Computed values

| compound | symmetry | theory | calculated density [g/cm3] | mean nearest-neighbour distance [angstrom] | unit cell dimension a [angstrom] | unit-cell edge length b [angstrom] | c-axis lattice parameter [angstrom] | β angle of the conventional unit cell [°] |
|---|---|---|---|---|---|---|---|---|
| RbSc5Se8 | C2/m | r2SCAN meta-GGA | 4.308 | 2.733 | 19.98 | 3.896 | 9.634 | 104.5 |